Computed values

bare GaAs(110), surface As atom (bonded to 3 Ga; level with the surface's top heavy atom; one of 6 alike) by r2SCAN on r2SCAN+rVV10 geometries → Bader charge of As (ground state) -0.60 e, Bader charge of As (with the core hole, counting its charge) -0.66 e
uncovered (111) face of iridium, Si atom (in SiH; bonded to H, and to 3 Ir of the surface) of reacted SiH2 (split into SiH (on Ir) and H (on Ir)), coverage 0.98 per nm² by r2SCAN ΔSCF on r2SCAN+rVV10 geometries (remark: not checked against measurements; other products may be lower) → core-level Si 2p3/2 binding-energy shift (relative to Si bonded to 2 H in gaseous SiH2, after adding the adsorbate-free surface's work function) -3.24 eV, initial-state part of the Si 2p3/2 shift (relative to Si bonded to 2 H in gaseous SiH2, after adding the adsorbate-free surface's work function) 1.04 eV, final-state (screening) part of the Si 2p3/2 shift (relative to Si bonded to 2 H in gaseous SiH2, after adding the adsorbate-free surface's work function) -4.28 eV
AlH(CH3)2F(a) → AlH(CH3)2(a) + F(a) on RhAl(110)-Al/Rh by RPBE//rev-vdW-DF2 (remark: a pose with a barely broken bond is lower) → activation barrier from the adsorbed reactant 0.76 eV
OH-terminated amorphous HfO2 (6.7 OH nm⁻²), C atom (bonded to H, O and C, and to O of the surface) of intact adsorbed MeCHO, coverage 0.84 per nm² by HSE06 ΔSCF on r2SCAN+rVV10 geometries (remark: its lab check passed, but had no case like this; one small patch, and a learned potential made the glass; a bond of the surface opens) → core-level C 1s binding energy (from the vacuum level of the adsorbate-free surface, calibrated to one measured line) 292.50 eV
(100)-oriented copper with a clean surface, etch step CF4(g) → CF3 (on 1 Cu) + F (on 2 Cu) (CF4 breaking its C-F bond), 1.01 nm² cell by r2SCAN+rVV10 (remark: not checked against measurements) → adsorption energy before reaction (negative if bound) -0.21 eV, reaction energy (from the separated reactants to the product) -0.52 eV
monoclinic Ga2O3, Na-for-Ga substitution, octahedral Ga site, charge -2, no free-carrier scattering, 1e20 defects/cm³, 300 K, relaxation-time approximation by PBEsol (partly with r2SCAN force constants) + T-matrix and Boltzmann transport (remark: the same calculation in r2SCAN missed its lab check on dopants that give free carriers; the defect's scattering is probably a little low) → phonon frequency (below which 50% of the heat is carried) 2.1 THz, phonon mean free path (below which 50% of the heat is carried) 76 nm
clean, 2×1-reconstructed (001) face of silicon, band of the wag of BH2 bonded to Si (one mode per cell) at the reacting site after the step BH3(g) → BH2* + H* (at the two atoms of one dimer (bare Si and bare Si)), 2.4 nm² cell by r2SCAN+rVV10 (remark: not checked against measurements; this method's intensities are noisy on Si and Ge, and weak ones by twofold or more; the product may have lower forms) → infrared intensity (per cell, field normal to the surface) 6.0 km/mol
amorphous In-Zn oxide (In:Zn = 1:3), O atom (bonded to 1 In and 3 Zn; 3.27 Å from the defect) at an O vacancy (charge +2; the missing O was bonded to 3 In and 1 Zn; nearest metals Zn at 1.7 Å, In at 2.6 Å, In at 2.7 Å, In at 2.8 Å and Zn at 3.2 Å) by DFT-r2SCAN (remark: such values missed their lab check; a learned potential made the glass; includes a lasting rearrangement of the glass) → quadrupole coupling C_Q of ¹⁷O -2.49 MHz, field-gradient asymmetry η 0.44